Calculated properties

[DFT-PBE] manganese phosphorus trisulfide, neutral phosphorus vacancy (V_P) in a sheet, supercell of 30 atoms (remark: not the ground state): workfunction = 5.19 eV
[DFT-r2SCAN] Pd₂SiGe [No. 26], (010)-oriented surface, d_slab = 6.2 Å: workfunction = 4.32 eV
[DFT-PBE] MnP-type palladium monosilicide, (100)-oriented surface, d_slab = 11.1 Å: workfunction = 4.82 eV
[DFT-PBE] AuAg, slab model of the (112̄0) surface, approximately 7 Å thick: workfunction = 4.68 eV